Compound  Symmetry  Case  Method  Remark  Density of states within about 0.2 eV of the Fermi level [states/eV per atom]
InSn3  I-42d, tetragonal  -  HSE12+SOC  doubtful: the k-mesh, or the interpolation on it, may be too coarse  0.412
SnGe7C2  I-4m2, tetragonal  +1.5% [100] uniaxial strain  r²SCAN  doubtful  0.150
AgCuZn4  C2/m  -  mBEEF  -  0.199
IrAl8  I4/mmm, tetragonal  -  WC  -  0.443